{"formula": "rhombohedral palladium(II,IV) fluoride (PdF3)", "sg": "R-3c, rhombohedral", "xc": "DFT-PBEsol", "density of states within about 0.4 eV of the Fermi energy [states/eV per atom]": 0.552}
{"formula": "monoclinic Ni2TiTe3", "sg": "P2_1/m, monoclinic", "case": "neutral vacancy on the Te sublattice (next to 3 Ni and 1 Ti), 24-atom cell", "xc": "r2SCAN+rVV10", "density of states within about 0.4 eV of the Fermi energy [states/eV per atom]": 0.745}
{"formula": "hexagonal W3V2N5", "sg": "P-6m2, hexagonal", "xc": "PBEsol+DMFT", "largest long-lived d-shell local moment in the paramagnetic state [Bohr magnetons]": 0.073, "largest unscreened (instantaneous) d-shell local moment [Bohr magnetons]": 1.682}
{"formula": "cubic MoWTa2", "sg": "F-43m, cubic", "case": "Ag substituting for Mo, 1 in 8", "xc": "r2SCAN+SOC", "density of states within about 0.4 eV of the Fermi energy [states/eV per atom]": 0.710}
{"formula": "monoclinic HgCd2Se2Te(010)", "sg": "Cm, monoclinic", "case": "11.0 Å film", "xc": "hybrid DFT (HSE06)", "calculated direct band gap [eV]": 1.653}
{"formula": "Cs2SnCl2At2", "sg": "I4/mmm", "case": "(100) surface, 11.1 Å film", "xc": "hybrid DFT (HSE06)", "CBM depth below vacuum [eV]": 2.6}
{"formula": "LaFe5Al7", "sg": "C2", "case": "Ru substituting for Fe (next to 7 Al and 3 Fe), 1 in 10", "xc": "hybrid DFT (HSE06)", "density of states within about 0.4 eV of the Fermi energy [states/eV per atom]": 0.309, "spin polarization near the Fermi level [%]": -19.60, "total magnetic moment per cell [Bohr magnetons]": 23.25, "largest local magnetic moment (spin contribution) [Bohr magnetons]": 3.065}
{"formula": "GaAl2P2Sb", "sg": "I-4m2", "case": "(100) surface, 8.0 Å film", "xc": "r2SCAN+SOC", "CBM depth below vacuum [eV]": 4.1}
{"formula": "LaAgIn5", "sg": "P4/mmm", "case": "neutral In interstitial, 28-atom cell", "xc": "hybrid DFT (HSE06)", "density of states within about 0.4 eV of the Fermi energy [states/eV per atom]": 0.377}
{"formula": "InPt2Sc", "case": "thin (110)-oriented layer, about 7 Å thick, with Al for the outermost In", "xc": "v2-sregTM", "remark": "doubtful", "electron work function [eV]": 4.4}
{"formula": "tetragonal IrW(110)", "sg": "P4/mmm, tetragonal", "case": "7.8 Å film", "xc": "GAM", "surface energy [J m⁻²]": 3.9}
{"formula": "tetragonal Bi2CuPd9", "sg": "P4/mmm, tetragonal", "case": "Sb substituting for Bi, 1 in 4", "xc": "HSE12", "density of states within about 0.4 eV of the Fermi energy [states/eV per atom]": 0.340}
{"formula": "hexagonal NiLaSb", "sg": "P6_3/mmc, hexagonal", "case": "Si substituting for Sb, 1 in 8", "xc": "mBEEF", "density of states within about 0.4 eV of the Fermi energy [states/eV per atom]": 0.537}
{"formula": "WPt3Ni", "sg": "C2/c", "case": "(001) surface, 8.8 Å film", "xc": "hybrid DFT (HSE06)", "remark": "doubtful: it includes the strain energy of another functional's geometry", "surface energy [J m⁻²]": 2.2}
{"formula": "tetragonal Ga4SiGeSe2", "sg": "I-4, tetragonal", "xc": "DFT (r2SCAN)", "bulk modulus K [GPa]": 62}
{"formula": "tetragonal CoZrHfSi2(100)", "sg": "I-4m2, tetragonal", "case": "7.6 Å film", "xc": "hybrid DFT (HSE06)", "remark": "doubtful", "electron work function [eV]": 4.1}